Q: What does WC give for Pd3 Ti4 V1 [P4/mmm] (remark: doubtful: it includes the strain energy of another functional's geometry)?
A: The formation energy is -0.42 eV/atom.

Task: estimate the WC result for C1 Ga1 O1 Y1 [P63mc].
Answer: formation energy -1.40 eV/atom

Q: What does PBEsol give for Au1 Pt1 Ti1 [P4/nmm]?
A: The formation energy is -0.75 eV/atom.

Q: What does r2SCAN+SOC give for Hf2AgCu [P4mm]?
A: The formation energy is -0.11 eV/atom.

Q: What does rMS-RPBEl give for Ag1 Cu1 Sc1 Zn1 [F-43m]?
A: The formation energy is -0.24 eV/atom.

Q: What does optPBE-vdW give for Ni1 Ru1 Zn1 Zr1 [Pmmm]?
A: The formation energy is -0.42 eV/atom.

Task: estimate the r2SCAN+D4 result for O1 Se2 [C2] (remark: doubtful: it relaxed to a cell whose proportions differ from the given one's by over 8%).
Answer: formation energy -0.16 eV/atom

Task: estimate the r2SCAN+D3(BJ) result for Ba2 I1 P1 [R3m] (remark: doubtful: it includes the strain energy of another functional's geometry).
Answer: formation energy -1.78 eV/atom

Task: estimate the PET-OMat-S (machine-learned potential) result for Ge1 Pd1 Pt1 [F-43m].
Answer: formation energy -0.43 eV/atom

Q: What does MACE-MPA-0 (machine-learned potential) give for ZrGe (zirconium monogermanide) [Cmcm]?
A: The formation energy is -0.83 eV/atom.

Task: estimate the MS-B86bl result for Al3 Hf1 Ni4 [P4/mmm].
Answer: formation energy -0.63 eV/atom

Q: What does HSE06 give for ZrNbW2N4 [Pmm2] (remark: doubtful: it includes the strain energy of another functional's geometry)?
A: The formation energy is -0.80 eV/atom.

Task: estimate the LAK result for TaCuGe [P63/mmc] (remark: doubtful: it includes the strain energy of another functional's geometry).
Answer: formation energy 0.07 eV/atom

Task: estimate the MACE-MPA-0 (machine-learned potential) result for ordered Zn0.25Cd0.75Se [P-43m].
Answer: formation energy -0.65 eV/atom

Q: What does HSE06 give for TaMo5 [C2/m] (remark: doubtful: it includes the strain energy of another functional's geometry)?
A: The formation energy is -0.09 eV/atom.

Q: What does HSE06 give for Al4 As1 N1 P2 [Cm]?
A: The formation energy is -0.70 eV/atom.

Q: What does rSCAN give for Br1 Cl5 Ge1 K1 Tl1 [Imm2] (remark: doubtful: it includes the strain energy of another functional's geometry)?
A: The formation energy is -1.30 eV/atom.

Task: estimate the r2SCAN+rVV10 result for Pt1 Se8 Ta2 W1 [P3m1].
Answer: formation energy -0.58 eV/atom

Q: What does PBEsol give for Ac1 La1 Se4 Tl2 [P2/m]?
A: The formation energy is -1.38 eV/atom.

Task: estimate the HSE06+D3(BJ) result for TaOCl2Br [C2/m].
Answer: formation energy -1.83 eV/atom

Q: What does r2SCAN+rVV10 give for Ni2 Si1 Y2 [Immm] (remark: doubtful: it includes the strain energy of another functional's geometry)?
A: The formation energy is -0.67 eV/atom.

Q: What does PBEsol give for Al1 Au3 [Pm-3m]?
A: The formation energy is -0.22 eV/atom.

Q: What does r2SCAN give for Lu1 Mg3 Y2 [P4/mmm]?
A: The formation energy is -0.10 eV/atom.

Task: estimate the PET-OMAD-S (machine-learned potential) result for TiTaWRh [F-43m].
Answer: formation energy -0.34 eV/atom